DFT results

trigonal Ge2ScGaTe5 (P3m1)
functional: HSE03
calculated band gap: 0.00 eV

trigonal Be3ZnS2Se2 (P3m1)
functional: MACE-MPA-0 (machine-learned potential)
volume: 17.6 Å³ per atom

rhombohedral ordered Ga1.5Al0.5S3 (R3)
functional: r2SCAN
conduction-band effective mass: 0.14 m₀

rhombohedral ordered Cd0.5Zn0.5Te (R3m)
functional: PET-MAD-S 1.6 (machine-learned potential)
remark: without LO-TO splitting
highest Γ-point phonon frequency: 175 cm⁻¹